Calculated properties

the gas-phase reaction Ir(acac)(C4H6) → Ir(C4H6) + acac (C4H6: butadiene, acac: acetylacetonato) was studied in PBE0-D3(BJ), where its d_reactant(Ir-O), leaving ligand equals 2.026 Å, its overall Wiberg-Mayer bond order between the leaving ligand and the rest of the complex equals 0.79, its Q_Bader(L), L = leaving ligand, reactant geometry equals -0.61 e and its bond snapping energy (electronic, unrelaxed fragments) equals 600 kJ mol⁻¹.
the gas-phase reaction Ir(thd)(CO)2 → Ir(CO)2 + thd (thd: 2,2,6,6-tetramethyl-3,5-heptanedionato) was studied in PBE0-D3(BJ), where its d_reactant(Ir-O), leaving ligand equals 2.017 Å, its overall Wiberg-Mayer bond order between the leaving ligand and the rest of the complex equals 0.68, its Q_Bader(L), L = leaving ligand, reactant geometry equals -0.58 e and its bond snapping energy (electronic, unrelaxed fragments) equals 596 kJ mol⁻¹.
Within PBE0-D3(BJ), the gas-phase reaction Ir(dmap)3 → Ir(dmap)2 + dmap (dmap: 1-dimethylamino-2-propoxo) is found to have a d_reactant(Ir-O), leaving ligand of 1.994 Å, a d_reactant(Ir-N), leaving ligand of 2.215 Å, an overall Wiberg-Mayer bond order between the leaving ligand and the rest of the complex of 0.90, a Q_Bader(L), L = leaving ligand, reactant geometry of -0.43 e and a bond snapping energy (electronic, unrelaxed fragments) of 505 kJ mol⁻¹.
the gas-phase reaction Ir(acac)(chd) → Ir(chd) + acac (acac: acetylacetonato, chd: 1,3-cyclohexadiene) was studied in PBE0-D3(BJ), where its d_reactant(Ir-O), leaving ligand equals 2.030 Å, its overall Wiberg-Mayer bond order between the leaving ligand and the rest of the complex equals 0.78, its Q_Bader(L), L = leaving ligand, reactant geometry equals -0.63 e and its bond snapping energy (electronic, unrelaxed fragments) equals 593 kJ mol⁻¹.